With r2SCAN+rVV10, we obtain for triclinic RbHg2InCl8 (P-1) a volume per atom of 28.3 Å³ per atom.
Calculations on monoclinic Cu2In2Se3S (C2) with r2SCAN meta-GGA yield a conduction-band density-of-states effective mass of 0.045 m₀, a Nc at 300 K of 2.4e+17 cm⁻³, an energy offset of the second conduction band from the first of 1.87 eV, a valence-band hole effective mass of 0.88 m₀, a density of states effective mass of holes of 1.5 m₀ and a valence band effective density of states Nv at 300 K of 4.7e+19 cm⁻³.
Measurements on LaAlO3 (phase not stated) find a refractive index of 4.98 (at 299792 nm, at 1 THz) and an electronic permittivity of 4. With r2SCAN shifted to the HSE06 gap, we obtain for triclinic LaAlO3 (lanthanum aluminium oxide) (P-1) a long-wavelength index of refraction of 1.84, a high-frequency dielectric constant ε∞ of 3.40, an index of refraction n for 589 nm light of 1.87, a birefringence Δn at long wavelengths of 0.034, a Δn at 589 nm of 0.035 and an Abbe's number of 47.
Calculations on trigonal PbCoPtO6 (P-31c) with r2SCAN+U yield a size of the spin moment per platinum atom with spin-orbit interaction included of 0.17 μB and a net μ_spin (SOC) of 0.74 μB per formula unit.
Calculations on cubic YInF6 (Fm-3m) with r2SCAN shifted to the HSE06 gap yield a long-wavelength index of refraction of 1.37, a high-frequency dielectric constant ε∞ of 1.89, an index of refraction n for 589 nm light of 1.38, an Abbe's number of 88, an optical absorption edge at 1 μm⁻¹ (direct transitions only) of 8.83 eV and a theoretical blueshift of the absorption onset from the bandgap of 0.53 eV.
With r2SCAN+U, we obtain for orthorhombic NaPuO3 (Pnma) a magnetization of 0.51 T.
With r2SCAN+rVV10, we obtain for monoclinic C6H6CuN8O4 (P21/c) a theoretical electronic band gap of 1.90 eV.
Calculations on P-copper tungsten sulfide with r2SCAN+rVV10 yield a hole effective mass in the ab plane of 1.2 m₀ and a hole effective mass along [001] of 1.1 m₀.
As measured, AgCl (Fm-3m) has a bulk modulus of 44.1 GPa (298 K, adiabatic). Calculations on TlI-type silver monochloride with r2SCAN meta-GGA yield a ∂Eg/∂p of 25.8 meV/GPa, a theoretical volume deformation potential of the band gap aV of -1.16 eV, a theoretical volume deformation potential of the minimum direct band gap of 1.23 eV and a bulk modulus under hydrostatic loading of 44.8 GPa.
Calculations on orthorhombic Ca5Ge2As6 (Pbam) with r2SCAN meta-GGA yield a ΔEf of -1.00 eV atom⁻¹.
Calculations on orthorhombic SrAlO(BO3) (Pccn) with r2SCAN meta-GGA yield an electron effective mass m* of 0.51 m₀.
With r2SCAN meta-GGA, we obtain for tetragonal CaY3Mn4Si4 (P4mm) a Ca-site Vzz of 0.24 ×10²¹ V/m², an asymmetry parameter η of the Ca EFG tensor of 0.00, a magnitude of e²qQ/h at the Ca site of 0.232 MHz and a highest zero-field quadrupole resonance frequency of the Ca nuclei of 0.050 MHz.
Calculations on Hg2SeS (I-42d) with r2SCAN+rVV10 yield a Bader partial charge averaged over Hg sites of 0.51 e, a Bader partial charge averaged over Se sites of -0.44 e and a Bader partial charge averaged over S sites of -0.58 e.
With r2SCAN+rVV10, we obtain for monoclinic CsAcTiS4 (P21/m) a NN Ti–S separation of 2.24 angstrom, a NN Ac–S separation of 3.00 angstrom and a NN Cs–S separation of 3.55 angstrom.
Calculations on tetragonal LaYAu4 (P4/mmm) with r2SCAN meta-GGA yield a reflectance at 450 nm of 48 %, a reflectance at 550 nm of 42 %, a reflectance at 633 nm of 52 % and a reflectance at 650 nm of 52 %.
Calculations on monoclinic Bi(SO3)F (P21/m) with r2SCAN meta-GGA yield a ΔE(VB1–VB2) of 0.00 eV.